First-principles data

the Ni-Rh-Al compound Ni2RhAl3 (P3m1) was studied in AM05, where its formation enthalpy equals -0.32 eV atom⁻¹. Within BEEF-vdW, ScBi2Te4 (scandium bismuth telluride) (R-3m) (remark: doubtful: it includes the strain energy of another functional's geometry) is found to have a formation enthalpy of -0.44 eV atom⁻¹. AlNaSTe (I212121) was studied in PBEsol, where its electron effective mass m* equals 0.24 mₑ. Within WC, Ni2PdAl (P4/mmm) is found to have a magnetic moment per atom of 0.14 Bohr magnetons per atom. Within r2SCAN+D3(BJ), aurous cyanide (AuCN) (R3m) (remark: doubtful: two programs disagree under rev-vdW-DF2) is found to have an a-axis lattice constant of 6.085 Å. Within r2SCAN, In5BAs6 (Pm) is found to have an a-axis lattice constant of 7.246 Å, a lattice parameter b of 4.170 Å, a lattice parameter c of 10.23 Å, a density of 5.557 g/cm3, an average nearest-neighbour interatomic distance of 2.453 Å and a lattice parameter β (conventional cell) of 90.56 deg. Within PBE0, Cu2Tl2STe (Amm2) is found to have a computed bandgap energy of 1.56 eV. Sc6AsS4 (Cmcm) was studied in HSEsol, where its computed bandgap energy equals 0.00 eV.